Simulation summary

Compound & Space group & Functional & Remark & Directionally averaged hole effective mass (harmonic mean) [m₀] \\
\hline
Mg4CdO5 & I4/m & r²SCAN & doubtful & 1.583 \\